Calculated properties

At the PBEsol level, diffusion of the pair of substitutional C and a vacancy on Si sites along the coincidence interface of tetragonal MoSi2(110) with Ta-terminated WC-type TaN(0001) (4:9 supercell match, relative rotation 0.1°, with the strain (2.8% and 2.5%) applied to TaN) (remark: the same calculation in r2SCAN missed its lab check; an idealized interface; may be too low, as the bulk's cell is small) shows a ΔE_seg (reference: same defect in bulk MoSi2, negative = segregation favored) of -3.23 eV.